Simulation summary

Compound & System & Theory & Remark & BE(Hf 4f7/2) relative to E$_{vac}$ of the surface prior to adsorption (single-line experimental calibration) [eV] \\
\hline
bare ($\bar{1}$11) surface of monoclinic HfO$_2$ & surface Hf atom (bonded to 6 O, and to Cl of the adsorbate; 0.9 Å below the adsorbate-free surface's top heavy atom; one of 3 alike) beside intact adsorbed Si2Cl6, surface concentration Γ = 0.76 nm⁻² & HSE06 ΔSCF on r²SCAN+rVV10 geometries & its lab check passed, but had no case like this; its calibration, in a metal, may not carry over; at best metastable, as a reacted form is lower; less sure for a transition metal in a compound & 21.75 \\